With r2SCAN + dilute-defect thermodynamics with r2SCAN vibrations, we obtain for a native Mo interstitial in molybdenum disilicide (I4/mmm) (in an interstitial hole (non-split), lowest formation energy among the sites found) (remark: not checked against measurements; may not be converged with the cell's size) a log10 of the equilibrium concentration per lattice site at 400 °C (stoichiometric crystal) of -70.4, a log10 of the equilibrium concentration per lattice site at 400 °C (0.2 at.% excess Mo) of -48.7 and a log10 of the equilibrium concentration per lattice site at 400 °C (0.2 at.% excess Si) of -85.1.